G0W0 with the Bethe-Salpeter equation (from r2SCAN) predicts that ordered CaZr0.5Ti0.5GeO5 (space group P-1, No. 2) has a lowest G₀W₀-BSE excitation energy at Q = 0 of 4.20 eV and a calculated exciton binding energy included in the optical gap of 1.46 eV. G0W0 with the Bethe-Salpeter equation (from r2SCAN) predicts that In2O(PO4) (space group P-1, No. 2) has a lowest G₀W₀-BSE excitation energy at Q = 0 of 3.73 eV and a calculated exciton binding energy included in the optical gap of 0.53 eV.